Computed values

| crystal | symmetry | case | method | remark | result |
|---|---|---|---|---|---|
| GeO | Pmn21 | holes | r²SCAN with spin–orbit coupling | - | absolute Seebeck coefficient S(T = 900 K) at doping level N = 1e+18 cm⁻³ 622 μV/K; absolute Seebeck coefficient S(T = 900 K) at doping level N = 1e+19 cm⁻³ 428 μV/K; absolute Seebeck coefficient S(T = 900 K) at doping level N = 1e+20 cm⁻³ 237 μV/K; absolute Seebeck coefficient S(T = 900 K) at doping level N = 1e+21 cm⁻³ 84 μV/K |
| HZO | No. 109 | - | r2SCAN | - | formation energy relative to the convex hull 52 meV atom⁻¹; cohesive energy of the solid 7.62 eV/atom; ρ 7.27 g/cm³; E$_{form}$ (SOC) -3.718 eV/atom |
| ScGe2TaO8 | I-4m2 | holes | r²SCAN with spin–orbit coupling | - | absolute Seebeck coefficient S(T = 300 K) at doping level N = 1e+18 cm⁻³ 690 μV/K; absolute Seebeck coefficient S(T = 300 K) at doping level N = 1e+19 cm⁻³ 492 μV/K; absolute Seebeck coefficient S(T = 300 K) at doping level N = 1e+20 cm⁻³ 299 μV/K; absolute Seebeck coefficient S(T = 300 K) at doping level N = 1e+21 cm⁻³ 143 μV/K |
| indium gallium sulfide InGaS$_3$ | No. 36 | CB electrons | r²SCAN with spin–orbit coupling | - | absolute Seebeck coefficient S(T = 300 K) at doping level N = 1e+18 cm⁻³ -316 μV/K; absolute Seebeck coefficient S(T = 300 K) at doping level N = 1e+19 cm⁻³ -139 μV/K; absolute Seebeck coefficient S(T = 300 K) at doping level N = 1e+20 cm⁻³ -44 μV/K; absolute Seebeck coefficient S(T = 300 K) at doping level N = 1e+21 cm⁻³ -47 μV/K |
| BaMgAsF | No. 129 | mobile holes (h⁺) | r²SCAN with spin–orbit coupling | - | absolute Seebeck coefficient S(T = 300 K) at doping level N = 1e+18 cm⁻³ 550 μV/K; absolute Seebeck coefficient S(T = 300 K) at doping level N = 1e+19 cm⁻³ 354 μV/K; absolute Seebeck coefficient S(T = 300 K) at doping level N = 1e+20 cm⁻³ 177 μV/K; absolute Seebeck coefficient S(T = 300 K) at doping level N = 1e+21 cm⁻³ 56 μV/K |
| CoGeTeO6 | P-31c | at 300 K | r²SCAN+U | - | third-order force as a percentage of the second-order force for classical thermal displacements 11; percent of heat-carrying phonon scattering due to four-phonon processes 4; percent of lattice heat conduction due to interband phonon tunneling 2 |
| erbium copper tin sulfide Er$_3$CuSnS$_7$ | No. 173 | - | r2SCAN | signs depend on the cell's orientation | SHG coefficient d$_{33}$ -4.28 pm/V; SHG coefficient d$_{31}$ -3.94 pm/V |
| LiSrB$_3$S$_6$ | No. 9 | mobile holes (h⁺) | r²SCAN with spin–orbit coupling | - | absolute Seebeck coefficient S(T = 600 K) at doping level N = 1e+18 cm⁻³ 715 μV/K; absolute Seebeck coefficient S(T = 600 K) at doping level N = 1e+19 cm⁻³ 517 μV/K; absolute Seebeck coefficient S(T = 600 K) at doping level N = 1e+20 cm⁻³ 318 μV/K; absolute Seebeck coefficient S(T = 600 K) at doping level N = 1e+21 cm⁻³ 119 μV/K |